Computed values

Formula & Symmetry & Case & Theory & Result \\
\hline
C54 TiSi2 & - & -3% axial strain in the [001] direction & PBE & longest distance from Si to its first shell of neighbours 2.809 Å; mean transverse strain 0.501 % \\
ZnB2CSi & Pmn21 & +1.2% uniaxial strain along [100] & PBEsol & longest distance from Si to its first shell of neighbours 2.102 Å; mean transverse strain -0.164 % \\
SnGeSi2O8 & Cmm2 & -1% axial strain in the [100] direction & PBE & longest distance from Si to its first shell of neighbours 1.915 Å; mean transverse strain 0.123 % \\
B31 NiSi & - & -2% (001) biaxial strain & PBE & longest distance from Si to its first shell of neighbours 2.623 Å; strain normal to the (001) plane 2.117 % \\
SnSi4C2Ge3 & Cm & -1% (001) biaxial strain & r2SCAN & longest distance from Si to its first shell of neighbours 2.063 Å; strain normal to the (001) plane 0.580 % \\
sillimanite (Al2SiO5) & - & +1% axial strain in the [001] direction & PBEsol & longest distance from Si to its first shell of neighbours 1.656 Å; mean transverse strain -0.260 % \\
CoNi3Si2 & P21/m & +2.4% biaxial strain in the (001) plane & PBEsol & longest distance from Si to its first shell of neighbours 2.827 Å; strain normal to the (001) plane -2.049 % \\
Ti7HfSi8 & Cm & -2.4% axial strain in the [010] direction & r2SCAN & longest distance from Si to its first shell of neighbours 2.832 Å; mean transverse strain 0.732 % \\
Gd2GeSi & Amm2 & - & PBEsol & longest distance from Si to its first shell of neighbours 2.556 Å \\
VTiSi2 & Cmmm & +3% uniaxial strain along [001] & r2SCAN & longest distance from Si to its first shell of neighbours 2.888 Å; mean transverse strain -1.200 % \\
Ni2Co3Si10 & C2/m & +2% axial strain in the [001] direction & PBEsol & longest distance from Si to its first shell of neighbours 2.687 Å; mean transverse strain -0.489 % \\
TiZrSi2 & P21/m & -4.5% (100) biaxial strain & PBEsol & longest distance from Si to its first shell of neighbours 2.915 Å; strain normal to the (100) plane 2.618 % \\